Q: What does harmonic transition-state theory on RPBE//rev-vdW-DF2 give for the reaction Ru(cyclo[C(CHCH3)CHCHCHCH])* → Ru* + cyclo[C(CHCH3)CHCHCHCH]* on Ru(0001) (remark: an adsorbate's ring lies on the surface, and has nearly left its metal; the barrier may be too low, as DFT didn't follow the whole path)?
A: The log10(k1/s⁻¹), forward step, T = 200 °C is 7.9, the log10(k1/s⁻¹), forward step, T = 300 °C is 8.8 and the log10(k1/s⁻¹), forward step, T = 400 °C is 9.4.

Task: estimate the harmonic transition-state theory on RPBE//rev-vdW-DF2 result for SiCl4* → SiCl3* + Cl* on F-precovered, Si-terminated NbSi2(10-12) (16.3 F/nm²) (1.53 nm² cell) (remark: the surface itself rearranges; the layer rearranges into a lower form than its reference; the layer has a lower arrangement that the search missed; the barrier may be too high, as the path starts above the reactants' lowest state; counts from the reactant's rearranged layer; the top may be too high, as its layer is in a higher form than the reactant's; may include a further rebuilding of the surface; may be too fast, as any rise to the separated fragments isn't counted; the reactant is unbound in this method, so this means little).
Answer: log10(k1/s⁻¹), forward step, T = 200 °C -36.8, log10(k1/s⁻¹), forward step, T = 300 °C -28.4 and log10(k1/s⁻¹), forward step, T = 400 °C -22.5

Q: What does harmonic transition-state theory on rev-vdW-DF2 give for the reaction Ni(tmeda)Cl* → NiCl* + tmeda* on Al-terminated NiAl(100) (tmeda: tetramethylethylenediamine) (remark: this method missed its lab check on barriers; no saddle was found on the path)?
A: The log10(k1/s⁻¹), forward step, T = 200 °C is 8.8, the log10(k1/s⁻¹), forward step, T = 300 °C is 9.8, the log10(k1/s⁻¹), forward step, T = 400 °C is 10.5 and the log10 of the reverse rate constant in s⁻¹ at 300 °C, per site at unit coverages is 11.1.

Q: What does harmonic transition-state theory on rev-vdW-DF2 give for the decomposition of adsorbed SiH3F to adsorbed SiH3 and adsorbed F on silicon-terminated HfSi(210) (indexed with b < c < a) (remark: this method missed its lab check on barriers)?
A: The log10(k1/s⁻¹), forward step, T = 200 °C is 7.7, the log10(k1/s⁻¹), forward step, T = 300 °C is 8.6, the log10(k1/s⁻¹), forward step, T = 400 °C is 9.2, the log10 of the reverse rate constant in s⁻¹ at 300 °C, per site at unit coverages is 5.6 and the log10 of the reactive sticking coefficient at 300 °C is 0.0.